| Crystal | Space group | Theory | Formation enthalpy [eV per atom] |
|---|---|---|---|
| Cs2Mg3SnSb4 | No. 132 | DFT (PBE) | -0.45 |